Simulation summary

Calculations on one CO molecule in SiO₂ (amorphous) (bottleneck of one cell, ring = 9 Si + 9 O, d(bottleneck center–nearest atom) = 2.25 Å in the unperturbed host, guest–host d_min = 2.56 Å for C···O) with transition-state theory on r2SCAN+rVV10 (remark: not checked against measurements; a learned potential made the glass; uncertain by an order of magnitude or more; a real film may be far more permeable) yield a log10 of the permeability in mol/(m s Pa) (that cell's, dilute gas, 25 °C) of -29.0, a log10 of the permeability in mol/(m s Pa) (that cell's, dilute gas, 200 °C) of -24.0, a log10 of the permeability in mol/(m s Pa) (that cell's, dilute gas, 400 °C) of -21.4 and a log10 of the permeability in mol/(m s Pa) (that cell's, dilute gas, 900 °C) of -18.7.

With transition-state theory on r2SCAN+rVV10, we obtain for one HCl molecule in amorphous SiOCN (hydrogen content 11 at.%, cell composition Si₄₀O₄₀N₁₈C₁₀H₁₄) (diffusion bottleneck in a single cell, its center 1.96 Å from the closest atom of the guest-free glass, closest contact d(H–O) = 2.07 Å) (remark: not checked against measurements; the glass is a bond-switching model; may hold only below about 10^3 Pa; for the intact gas, which may also react with the glass; uncertain by an order of magnitude or more; a real film may be far more permeable) a log10 of the permeability in mol/(m s Pa) (that cell's, dilute gas, 25 °C) of -18.6.

Calculations on one H2 molecule in TiSi₂O₆ (amorphous) (diffusion bottleneck of a single cell, in an Ti3Si3O6 ring, centered 2.16 Å from the closest atom of the guest-free glass, closest contact d(H–O) = 2.19 Å) with transition-state theory on r2SCAN+rVV10 (remark: not checked against measurements; a learned potential made the glass; uncertain by an order of magnitude or more; a real film may be far more permeable) yield a log10 of the permeability in mol/(m s Pa) (that cell's, dilute gas, 25 °C) of -21.6, a log10 of the permeability in mol/(m s Pa) (that cell's, dilute gas, 200 °C) of -18.5, a log10 of the permeability in mol/(m s Pa) (that cell's, dilute gas, 400 °C) of -16.8 and a log10 of the permeability in mol/(m s Pa) (that cell's, dilute gas, 900 °C) of -15.0.

With transition-state theory on r2SCAN+rVV10, we obtain for one NO molecule in hydrogenated amorphous silicon carbide (SiC:H) with 42% H (modelled as Si40C44H60) (at one cell's bottleneck, centred 1.58 Å from the nearest atom of the undisturbed glass, closest contact N to H 1.41 Å) (remark: not checked against measurements; the glass is a bond-switching model; the search can miss sites where the gas takes an electron or reacts; for the intact gas, which may also react with the glass; what the saddle joins is unconfirmed; the gas is partly an ion, which semilocal DFT favours; the top is approximate, as no saddle converged; uncertain by an order of magnitude or more; a real film may be far more permeable) a log10 of the permeability in mol/(m s Pa) (that cell's, dilute gas, 25 °C) of -25.5, a log10 of the permeability in mol/(m s Pa) (that cell's, dilute gas, 200 °C) of -21.9 and a log10 of the permeability in mol/(m s Pa) (that cell's, dilute gas, 400 °C) of -20.0.